Calculated properties

With RPBE on rescaled r2SCAN geometries, we obtain for one B atom captured by the Si monovacancy in VSi<sub>2</sub> (P6<sub>2</sub>22) (remark: not checked against measurements) a log₁₀(N<sub>vac</sub>/N<sub>host</sub>) for a trapped B fraction of 0.5 at T = 100 °C of -30.3, a log₁₀(N<sub>vac</sub>/N<sub>host</sub>) for a trapped B fraction of 0.5 at T = 400 °C of -17.4 and a log₁₀(N<sub>vac</sub>/N<sub>host</sub>) for a trapped B fraction of 0.5 at T = 800 °C of -11.4.